r2SCAN run on Zn3In2Se6 (space group R3), (02-21) surface (remark: may be polar) finished: surface energy = 0.49 J/m2